Bi4Sb3Te in P-3m1, wavelength: 633, thickness: 10; r2SCAN+rVV10, for the best-conducting or the mean polarisation; lowest plasmon energy (best-conducting or mean polarization): 14.68 eV
BiRhS in P213; HSE06 with spin-orbit coupling where it matters, averaged at 300 K, over all directions; average hole effective mass (HSE06): 0.389 m0